First-principles data

zincite (ZnO), Mg-vacancy pair (MgZn–VZn), charge +1, spin 3/2, about Cs symmetry, nucleus: Zn with 4 O at 1.94 to 2.01 Å, 3.97 Å from the atom with the most spin, mean of 2 alike
functional: DFT-HSE06
remark: the isotropic part lacks core polarization
⁶⁷Zn HFC tensor eigenvalue of least magnitude: -5.32 MHz
zinc-67 hyperfine interaction along the principal axis of intermediate coupling strength: -5.80 MHz
largest-magnitude principal value of the ⁶⁷Zn hyperfine tensor: -7.33 MHz

InGaZnO<sub>4</sub> (P2/m), W-vacancy pair (WIn–VGa), Ga and Zn ordered in rows, charge +1, spin 1/2, on the In site with 6 O at a mean 2.19 Å, about C1 symmetry, nucleus: Zn with 4 O at 1.94 to 2.00 Å, 1.97 Å from the atom with the most spin
functional: DFT-HSE06
remark: not fully relaxed; the isotropic part lacks core polarization
⁶⁷Zn HFC tensor eigenvalue of least magnitude: -13.9 MHz
zinc-67 hyperfine interaction along the principal axis of intermediate coupling strength: -16.8 MHz
largest-magnitude principal value of the ⁶⁷Zn hyperfine tensor: -21.2 MHz